Computed values

At the GGA-PBEsol level, full-Heusler HfCo2Ga (uniaxially strained by -1% along [111]) (remark: without LO-TO splitting) shows a highest zone-center phonon of 227 cm⁻¹. At the AM05 level, tau-MnAl (P4/mmm, no. 123) (remark: without LO-TO splitting) shows a highest zone-center phonon of 351 cm⁻¹. At the PET-OMAD-S+D3(BJ) (machine-learned potential) level, AgH4MoNS4 (I-4) (remark: without LO-TO splitting) shows a highest zone-center phonon of 3210 cm⁻¹. According to GGA-PBEsol, ScGaZnO4 (R3m, no. 160) (remark: without LO-TO splitting) has a highest zone-center phonon of 647 cm⁻¹. According to r²SCAN, InAl2PAs2 (P3m1) (remark: without LO-TO splitting) has a highest zone-center phonon of 422 cm⁻¹. According to r²SCAN, Ag2CdSiS2Se2 (Fmm2, no. 42) (remark: without LO-TO splitting) has a highest zone-center phonon of 468 cm⁻¹. At the GGA-PBEsol level, W3Rh5 (Amm2, no. 38) (remark: without LO-TO splitting) shows a highest zone-center phonon of 249 cm⁻¹. According to SevenNet-l3i5 (machine-learned potential), InAl5As3Sb3 (P3m1, no. 156) (remark: without LO-TO splitting) has a highest zone-center phonon of 346 cm⁻¹. At the r²SCAN level, In3Ga3P4Sb2 (P3m1, no. 156) (remark: without LO-TO splitting) shows a highest zone-center phonon of 361 cm⁻¹. According to r²SCAN, HgTlAlSeTe3 (P1, no. 1) (remark: without LO-TO splitting) has a highest zone-center phonon of 341 cm⁻¹. At the r²SCAN level, Nb2Pd (I4/mcm, no. 140) (remark: without LO-TO splitting) shows a highest zone-center phonon of 303 cm⁻¹. According to r²SCAN, Ga4NP2As (I-42m) (remark: without LO-TO splitting) has a highest zone-center phonon of 545 cm⁻¹. According to rigid-ion Morse (force field), cubic CaSiO3 perovskite (Pm-3m) (+4.5% biaxial strain in the (110) plane) (remark: without LO-TO splitting) has a highest zone-center phonon of 829 cm⁻¹. According to GGA-PBEsol, CoNi2 (I4/mmm, no. 139) (remark: without LO-TO splitting) has a highest zone-center phonon of 290 cm⁻¹. At the GGA-PBEsol level, Mg2ZnN2 (I4/mmm, no. 139) (at 12 GPa) (remark: without LO-TO splitting) shows a highest zone-center phonon of 770 cm⁻¹. At the LDA level, Cu2CdSiSeTe3 (Cm, no. 8) (remark: without LO-TO splitting) shows a highest zone-center phonon of 369 cm⁻¹.